Relaxed structures from a DFT study of B on Ga's site at the Sb core of the 90° Shockley partial in GaSb (F-43m)

They can include metastable forms and reference structures, such as a clean host or a free molecule. Learned potentials proposed many of the starting structures, and made any amorphous part.

The defect in the dipole's cell (BGa287Sb288), relaxed in r2SCAN:
576
Lattice="21.2393 -21.3152 0.0118 23.7565 21.3152 -0.032 0 0 17.3492" pbc="T T T"
Sb 22.12 -18.201 0.012
Ga 24.582 -17.269 0.029
Sb 16.979 -14.634 0.011
Sb 24.462 -14.6 0.043
Ga 19.488 -13.747 0.014
Ga 26.942 -13.71 0.008
Sb 11.911 -11.091 0.031
Sb 19.449 -11.086 0.008
Sb 26.861 -11.072 0.034
Ga 14.446 -10.192 0.014
Ga 29.367 -10.21 -0.002
Sb 29.42 -7.566 -0.004
Sb 21.985 -7.549 0.006
Ga 24.491 -6.66 0.004
Ga 31.913 -6.705 0.017
Ga 9.306 -6.616 0.018
Ga 16.987 -6.647 0.001
Sb 31.962 -4.054 0.017
Sb 9.212 -3.951 0.018
Sb 17.109 -3.989 -0.002
Sb 24.61 -3.999 0.003
Ga 4.148 -3.098 0.017
Ga 19.671 -3.148 0.022
Ga 27.118 -3.099 -0.006
Sb 20.018 -0.492 0.013
Ga 22.525 0.444 -0.012
Ga 1.229 0.455 0.035
Sb 22.854 3.094 0
Sb 38.353 3.065 0.006
Sb 15.515 3.232 -0.002
Ga 17.995 4.046 0.001
Ga 25.378 4.006 -0.002
Ga 40.849 4.021 -0.01
Sb 33.106 6.608 0.025
Sb 18.065 6.68 0.003
Sb 25.5 6.664 -0.001
Ga 28.023 7.548 0.003
Ga 35.639 7.529 -0.002
Ga 20.548 7.56 -0.004
Sb 20.572 10.207 0
Sb 28.067 10.212 -0.001
Ga 15.603 11.04 0.023
Ga 23.059 11.107 -0.009
Ga 30.586 11.1 0.013
Sb 23.023 13.763 -0.011
Sb 30.557 13.77 -0.005
Ga 18.052 14.572 -0.015
Ga 25.515 14.658 -0.013
Sb 25.409 17.316 -0.02
Ga 20.402 18.183 -0.016
Ga 21.951 -10.203 0.085
Sb 3.769 -0.443 0.099
Ga 8.598 0.434 0.076
Ga 33.078 3.913 0.071
Sb 15.581 13.678 0.066
Ga 34.464 -3.263 0.19
Ga 14.949 0.672 0.341
Sb 34.985 -0.683 0.696
Ga 12.658 0.662 1.337
Sb 37.624 -0.651 1.923
Sb 13.229 -3.858 2.002
Sb 11.875 3.154 2.02
Sb 30.618 -11.099 2.143
Ga 13.178 -6.546 2.095
Ga 15.86 -3.047 2.143
Sb 31.103 -0.498 2.122
Ga 26.277 0.453 2.095
Ga 42.513 0.476 2.14
Ga 7.028 4.058 2.121
Ga 14.286 4.145 2.132
Ga 9.412 7.589 2.095
Ga 24.12 18.196 2.147
Sb 18.392 -18.186 2.178
Ga 20.882 -17.292 2.182
Sb 20.756 -14.64 2.177
Sb 28.184 -14.619 2.152
Ga 15.675 -13.784 2.186
Ga 23.217 -13.682 2.223
Sb 15.717 -11.098 2.196
Ga 33.119 -10.289 2.157
Ga 10.635 -10.159 2.195
Ga 18.265 -10.201 2.219
Ga 25.615 -10.2 2.22
Sb 33.112 -7.663 2.164
Sb 25.714 -7.555 2.171
Sb 10.638 -7.461 2.18
Sb 18.216 -7.535 2.187
Ga 20.764 -6.74 2.216
Ga 28.207 -6.674 2.163
Sb 20.882 -4.058 2.21
Sb 5.455 -3.964 2.195
Sb 28.299 -4.02 2.163
Ga 38.003 -3.268 2.169
Ga 30.794 -3.156 2.188
Ga 23.391 -3.112 2.175
Ga 7.963 -3.017 2.23
Sb 23.729 -0.46 2.155
Sb 16.413 -0.433 2.244
Ga 18.907 0.434 2.204
Ga 5.081 0.464 2.249
Sb 4.591 3.109 2.169
Sb 19.148 3.091 2.172
Sb 26.636 3.1 2.154
Ga 36.944 3.868 2.17
Ga 21.643 3.995 2.169
Ga 29.207 3.966 2.161
Sb 29.298 6.642 2.163
Sb 36.9 6.577 2.16
Sb 21.762 6.651 2.166
Sb 14.349 6.755 2.167
Ga 31.844 7.507 2.206
Ga 16.845 7.555 2.174
Ga 24.26 7.56 2.166
Sb 16.85 10.187 2.187
Sb 24.303 10.22 2.165
Sb 31.877 10.203 2.179
Ga 19.327 11.083 2.17
Ga 26.809 11.116 2.165
Sb 19.289 13.73 2.169
Sb 26.787 13.78 2.16
Ga 21.762 14.634 2.16
Ga 29.296 14.686 2.167
Sb 21.652 17.288 2.15
Sb 23.774 20.856 2.158
Ga 35.587 -6.818 2.276
Sb 34.294 3.012 2.294
Sb 23.068 -11.003 2.401
Sb 35.56 -4.186 2.377
Sb 7.672 -0.353 2.413
Ga 33.549 0.447 2.612
Sb 12.668 -0.378 3.87
Ga 12.08 -2.973 4.226
Sb 41.23 -0.462 4.245
Ga 29.862 0.438 4.242
Ga 38.662 0.468 4.202
Ga 10.671 4.107 4.22
Sb 10.652 6.735 4.248
Sb 22.129 -18.202 4.349
Sb 24.478 -14.651 4.342
Sb 17.019 -14.601 4.342
Ga 26.955 -13.764 4.336
Ga 19.546 -13.694 4.343
Sb 26.905 -11.12 4.335
Sb 19.722 -11.006 4.341
Ga 29.387 -10.252 4.319
Ga 14.416 -10.157 4.33
B 21.96 -10.216 4.339
Sb 21.981 -7.845 4.34
Sb 29.38 -7.621 4.329
Sb 14.416 -7.464 4.303
Ga 31.88 -6.851 4.333
Ga 24.442 -6.742 4.336
Sb 31.88 -4.234 4.33
Sb 24.581 -4.064 4.331
Ga 19.628 -3.104 4.348
Ga 27.088 -3.141 4.327
Sb 27.373 -0.477 4.302
Ga 1.248 0.461 4.328
Sb 15.434 3.098 4.276
Sb 22.868 3.098 4.333
Sb 38.342 3.119 4.32
Sb 8.203 3.23 4.323
Ga 17.922 3.976 4.334
Ga 25.394 4.003 4.324
Ga 40.871 4.042 4.307
Sb 18.034 6.631 4.341
Sb 25.516 6.668 4.327
Ga 20.522 7.527 4.333
Ga 35.636 7.512 4.336
Ga 13.125 7.598 4.335
Ga 28.039 7.562 4.326
Sb 13.111 10.221 4.34
Sb 20.558 10.18 4.333
Sb 28.091 10.236 4.327
Ga 23.044 11.091 4.334
Ga 30.616 11.147 4.337
Sb 23.01 13.748 4.329
Sb 30.622 13.836 4.328
Ga 18.052 14.594 4.347
Ga 25.5 14.643 4.326
Sb 25.386 17.3 4.318
Ga 20.41 18.2 4.314
Ga 24.603 -17.3 4.351
Sb 11.899 -11.103 4.355
Ga 16.963 -6.609 4.353
Ga 9.39 -6.495 4.358
Sb 39.217 -4.073 4.362
Sb 17.049 -3.938 4.363
Sb 9.413 -3.784 4.359
Ga 4.114 -3.112 4.351
Sb 3.756 -0.452 4.352
Sb 19.994 -0.456 4.423
Ga 15.154 0.426 4.392
Ga 22.54 0.446 4.358
Sb 30.432 3.057 4.358
Sb 33.097 6.595 4.406
Ga 15.614 11.027 4.366
Sb 15.602 13.655 4.407
Ga 34.289 -3.289 4.542
Ga 33.057 3.897 4.467
Ga 8.787 0.663 4.689
Sb 33.8 -0.694 5.067
Ga 11.07 0.651 5.693
Sb 23.058 -11.012 6.282
Sb 31.149 -0.672 6.262
Sb 37.668 -0.498 6.429
Ga 42.493 0.46 6.419
Sb 11.816 3.141 6.37
Ga 9.424 7.573 6.438
Sb 18.364 -18.199 6.513
Ga 20.861 -17.307 6.516
Sb 20.743 -14.65 6.516
Sb 28.184 -14.61 6.52
Ga 15.722 -13.732 6.504
Ga 23.207 -13.693 6.463
Sb 15.74 -11.064 6.469
Sb 30.623 -11.105 6.486
Ga 33.111 -10.254 6.522
Ga 10.635 -10.165 6.521
Ga 18.285 -10.191 6.469
Ga 25.606 -10.216 6.453
Sb 25.697 -7.574 6.505
Sb 33.107 -7.628 6.53
Sb 10.637 -7.468 6.522
Sb 18.234 -7.535 6.504
Ga 20.778 -6.739 6.467
Ga 28.189 -6.711 6.499
Ga 13.173 -6.551 6.491
Sb 20.896 -4.063 6.474
Sb 28.249 -4.07 6.504
Sb 5.429 -4 6.509
Sb 13.218 -3.86 6.481
Ga 30.739 -3.273 6.478
Ga 37.962 -3.166 6.508
Ga 23.405 -3.118 6.495
Ga 7.923 -3.045 6.507
Sb 23.754 -0.468 6.51
Ga 26.259 0.471 6.49
Sb 4.592 3.123 6.51
Sb 19.125 3.081 6.507
Sb 26.617 3.115 6.502
Ga 14.302 4.002 6.461
Ga 21.634 3.982 6.497
Ga 29.168 4.005 6.495
Ga 37.05 3.997 6.525
Ga 7.04 4.071 6.519
Sb 21.756 6.643 6.501
Sb 14.326 6.651 6.483
Sb 29.283 6.669 6.505
Sb 36.966 6.666 6.499
Ga 16.814 7.518 6.51
Ga 24.259 7.544 6.496
Ga 31.821 7.547 6.541
Sb 16.838 10.161 6.533
Sb 24.3 10.205 6.499
Sb 31.868 10.229 6.515
Ga 19.322 11.054 6.503
Ga 26.807 11.096 6.497
Sb 19.298 13.7 6.5
Sb 26.775 13.759 6.492
Ga 21.761 14.641 6.496
Ga 29.281 14.656 6.491
Sb 21.656 17.3 6.488
Ga 24.127 18.208 6.488
Sb 23.8 20.871 6.464
Ga 35.595 -6.805 6.58
Sb 35.567 -4.173 6.648
Ga 15.813 -3.008 6.554
Sb 7.332 -0.43 6.612
Ga 18.679 0.438 6.58
Ga 4.853 0.459 6.558
Sb 34.528 3.067 6.634
Sb 16.073 -0.349 6.739
Ga 35.24 0.492 6.944
Sb 11.07 -0.41 8.203
Ga 30.137 0.451 8.543
Sb 24.462 -14.6 8.646
Sb 26.862 -11.072 8.639
Ga 14.447 -10.192 8.648
Ga 21.95 -10.202 8.602
Ga 29.368 -10.211 8.635
Sb 14.451 -7.515 8.636
Ga 11.712 -3.002 8.552
Sb 27.551 -0.458 8.595
Sb 41.386 -0.466 8.625
Ga 38.902 0.437 8.553
Sb 30.475 3.094 8.635
Ga 10.683 4.088 8.558
Sb 10.642 6.715 8.607
Ga 13.128 7.552 8.648
Sb 22.119 -18.201 8.687
Ga 24.582 -17.269 8.668
Sb 16.979 -14.635 8.683
Ga 19.488 -13.747 8.686
Ga 26.942 -13.711 8.669
Sb 11.911 -11.091 8.685
Sb 19.448 -11.085 8.684
Sb 29.42 -7.566 8.668
Sb 21.984 -7.549 8.683
Ga 24.491 -6.659 8.676
Ga 31.913 -6.706 8.69
Ga 9.306 -6.617 8.691
Ga 16.987 -6.647 8.676
Sb 31.962 -4.055 8.689
Sb 39.206 -4.102 8.653
Sb 9.212 -3.952 8.694
Sb 17.109 -3.989 8.666
Sb 24.609 -3.999 8.675
Ga 4.148 -3.098 8.693
Ga 19.671 -3.148 8.653
Ga 27.118 -3.099 8.669
Sb 20.018 -0.491 8.664
Ga 22.525 0.445 8.653
Ga 1.228 0.455 8.709
Sb 8.264 3.112 8.658
Sb 22.854 3.094 8.669
Sb 38.353 3.065 8.68
Sb 15.515 3.232 8.674
Ga 33.078 3.914 8.742
Ga 17.995 4.046 8.675
Ga 25.378 4.006 8.669
Ga 40.849 4.021 8.665
Sb 33.106 6.608 8.696
Sb 18.065 6.68 8.68
Sb 25.5 6.664 8.672
Ga 28.023 7.548 8.676
Ga 35.639 7.529 8.665
Ga 20.548 7.56 8.672
Sb 13.117 10.18 8.659
Sb 20.572 10.207 8.677
Sb 28.067 10.212 8.673
Ga 15.603 11.04 8.701
Ga 23.059 11.107 8.668
Ga 30.585 11.1 8.686
Sb 15.581 13.678 8.742
Sb 23.023 13.763 8.665
Sb 30.557 13.771 8.67
Ga 18.052 14.572 8.659
Ga 25.514 14.658 8.663
Sb 25.409 17.316 8.656
Ga 20.402 18.183 8.658
Sb 3.769 -0.443 8.773
Ga 8.598 0.434 8.752
Ga 34.463 -3.264 8.862
Ga 14.948 0.673 9.015
Sb 34.984 -0.683 9.368
Ga 12.658 0.662 10.014
Sb 37.622 -0.657 10.592
Sb 13.232 -3.86 10.675
Sb 11.873 3.154 10.698
Sb 28.176 -14.615 10.822
Ga 23.244 -13.744 10.84
Sb 15.659 -11.106 10.845
Sb 23.189 -11.092 10.805
Sb 30.595 -11.096 10.805
Ga 33.102 -10.29 10.827
Ga 25.678 -10.205 10.839
Sb 33.108 -7.664 10.839
Sb 25.713 -7.553 10.843
Ga 28.205 -6.673 10.835
Ga 13.179 -6.548 10.767
Sb 28.301 -4.017 10.837
Ga 38.002 -3.273 10.842
Ga 23.394 -3.098 10.842
Ga 15.863 -3.047 10.814
Sb 31.103 -0.498 10.796
Sb 23.729 -0.448 10.824
Ga 26.279 0.46 10.766
Ga 42.511 0.473 10.814
Sb 4.581 3.125 10.832
Sb 19.151 3.085 10.842
Sb 26.637 3.106 10.826
Ga 36.937 3.862 10.842
Ga 21.645 3.992 10.841
Ga 29.209 3.969 10.834
Ga 7.022 4.062 10.793
Ga 14.285 4.145 10.809
Sb 21.763 6.65 10.84
Sb 29.3 6.644 10.836
Sb 36.889 6.571 10.83
Sb 14.347 6.755 10.845
Ga 9.405 7.593 10.766
Ga 24.261 7.559 10.84
Sb 24.305 10.219 10.84
Sb 31.882 10.204 10.849
Ga 19.324 11.083 10.847
Ga 26.812 11.116 10.84
Sb 19.288 13.73 10.844
Sb 26.788 13.78 10.835
Ga 21.762 14.634 10.835
Ga 29.296 14.687 10.842
Sb 21.652 17.288 10.825
Ga 24.12 18.197 10.822
Sb 23.773 20.856 10.833
Sb 18.388 -18.191 10.853
Ga 20.877 -17.289 10.857
Sb 20.754 -14.638 10.851
Ga 15.663 -13.794 10.854
Ga 10.641 -10.16 10.86
Ga 18.181 -10.206 10.857
Sb 10.639 -7.462 10.853
Sb 18.213 -7.535 10.862
Ga 20.742 -6.663 10.855
Sb 5.455 -3.963 10.871
Sb 20.869 -4.002 10.857
Ga 30.796 -3.156 10.861
Ga 7.962 -3.013 10.906
Sb 16.414 -0.433 10.916
Ga 18.911 0.425 10.867
Ga 5.076 0.476 10.919
Ga 31.846 7.508 10.878
Ga 16.844 7.552 10.851
Sb 16.847 10.186 10.866
Ga 35.584 -6.82 10.95
Sb 35.558 -4.188 11.05
Sb 34.289 3.011 10.966
Sb 7.668 -0.349 11.088
Ga 33.55 0.445 11.285
Sb 12.67 -0.379 12.546
Ga 12.084 -2.974 12.9
Sb 41.226 -0.465 12.919
Ga 29.872 0.449 12.916
Ga 38.652 0.45 12.876
Ga 10.664 4.112 12.894
Sb 10.642 6.741 12.923
Sb 22.127 -18.198 13.024
Ga 24.599 -17.291 13.025
Sb 16.973 -14.652 13.017
Sb 24.474 -14.642 13.017
Ga 19.484 -13.762 13.018
Ga 26.953 -13.763 13.01
Sb 11.89 -11.105 13.029
Sb 19.451 -11.102 13.016
Sb 26.89 -11.119 13.009
Ga 29.373 -10.253 12.993
Ga 14.401 -10.157 13.004
Ga 21.958 -10.218 13.013
Sb 21.992 -7.561 13.013
Sb 29.376 -7.621 13.004
Sb 14.413 -7.464 12.978
Ga 31.876 -6.851 13.007
Ga 24.493 -6.658 13.01
Ga 16.96 -6.608 13.028
Ga 9.392 -6.495 13.032
Sb 31.879 -4.234 13.005
Sb 39.215 -4.075 13.036
Sb 24.61 -4.003 13.006
Sb 17.049 -3.937 13.037
Sb 9.415 -3.783 13.034
Ga 4.115 -3.104 13.026
Ga 19.623 -3.091 13.023
Ga 27.113 -3.107 13.002
Sb 27.384 -0.453 12.977
Sb 3.757 -0.442 13.027
Ga 22.542 0.45 13.033
Ga 1.246 0.465 13.002
Sb 15.436 3.096 12.951
Sb 22.869 3.101 13.008
Sb 30.436 3.065 13.032
Sb 38.319 3.095 12.995
Sb 8.195 3.235 12.998
Ga 17.927 3.966 13.009
Ga 25.395 4.005 12.998
Ga 40.843 4.004 12.982
Sb 18.036 6.624 13.015
Sb 25.518 6.67 13.002
Ga 20.523 7.525 13.008
Ga 35.634 7.51 13.01
Ga 13.117 7.599 13.009
Ga 28.042 7.563 13.001
Sb 13.094 10.222 13.015
Sb 20.559 10.179 13.008
Sb 28.097 10.237 13.002
Ga 15.602 11.025 13.04
Ga 23.045 11.091 13.008
Ga 30.624 11.147 13.012
Sb 23.011 13.748 13.004
Sb 30.624 13.837 13.003
Ga 18.05 14.592 13.022
Ga 25.502 14.645 13
Sb 25.387 17.302 12.993
Ga 20.408 18.198 12.989
Sb 19.994 -0.447 13.097
Ga 15.157 0.424 13.067
Ga 33.058 3.899 13.141
Sb 33.096 6.596 13.081
Sb 15.598 13.653 13.081
Ga 34.289 -3.291 13.216
Ga 8.784 0.668 13.362
Sb 33.802 -0.696 13.741
Ga 11.068 0.653 14.365
Sb 31.151 -0.67 14.936
Sb 11.813 3.144 15.041
Sb 37.665 -0.505 15.109
Ga 42.491 0.456 15.094
Ga 14.301 4.002 15.135
Ga 9.416 7.578 15.116
Sb 23.8 20.872 15.138
Sb 18.36 -18.204 15.188
Ga 20.857 -17.304 15.191
Sb 20.74 -14.649 15.192
Sb 28.175 -14.605 15.199
Ga 23.234 -13.756 15.195
Ga 15.71 -13.742 15.185
Sb 15.683 -11.072 15.17
Sb 23.178 -11.103 15.226
Sb 30.599 -11.101 15.173
Ga 33.093 -10.255 15.201
Ga 10.642 -10.165 15.205
Ga 18.202 -10.195 15.181
Ga 25.667 -10.222 15.182
Sb 25.694 -7.572 15.182
Sb 33.103 -7.628 15.205
Sb 10.638 -7.468 15.199
Sb 18.232 -7.535 15.177
Ga 20.756 -6.663 15.178
Ga 28.186 -6.711 15.175
Ga 13.174 -6.553 15.169
Sb 28.252 -4.068 15.178
Sb 5.429 -3.998 15.183
Sb 20.882 -4.008 15.177
Sb 13.221 -3.862 15.158
Ga 30.741 -3.272 15.154
Ga 37.96 -3.171 15.185
Ga 23.407 -3.104 15.177
Ga 7.923 -3.041 15.181
Ga 15.816 -3.008 15.232
Sb 23.754 -0.456 15.191
Ga 4.849 0.473 15.237
Ga 26.26 0.477 15.169
Sb 4.581 3.14 15.196
Sb 19.128 3.075 15.186
Sb 26.618 3.121 15.179
Ga 21.636 3.979 15.175
Ga 29.17 4.007 15.172
Ga 37.042 3.99 15.202
Ga 7.034 4.076 15.197
Sb 21.757 6.642 15.177
Sb 14.324 6.652 15.155
Sb 29.285 6.671 15.181
Sb 36.955 6.659 15.178
Ga 16.813 7.516 15.182
Ga 24.26 7.543 15.171
Ga 31.824 7.548 15.218
Sb 16.836 10.159 15.203
Sb 24.302 10.204 15.173
Sb 31.873 10.229 15.194
Ga 19.319 11.053 15.175
Ga 26.809 11.097 15.171
Sb 19.297 13.7 15.174
Sb 26.776 13.759 15.167
Ga 21.761 14.641 15.17
Ga 29.282 14.657 15.165
Sb 21.655 17.3 15.163
Ga 24.126 18.209 15.162
Ga 35.591 -6.807 15.255
Sb 35.565 -4.176 15.324
Sb 7.329 -0.425 15.286
Ga 18.683 0.43 15.265
Sb 34.522 3.063 15.311
Sb 16.075 -0.35 15.415
Ga 35.238 0.489 15.621
Sb 11.069 -0.409 16.874
Ga 11.712 -3.002 17.226
Ga 38.903 0.437 17.229
Ga 30.137 0.451 17.219
Ga 10.683 4.089 17.231
Sb 14.451 -7.515 17.317
Sb 39.206 -4.102 17.33
Sb 27.551 -0.458 17.271
Sb 41.386 -0.466 17.302
Sb 8.264 3.112 17.332
Sb 30.475 3.093 17.312
Sb 10.642 6.715 17.28
Ga 13.128 7.553 17.321
Sb 13.117 10.18 17.33
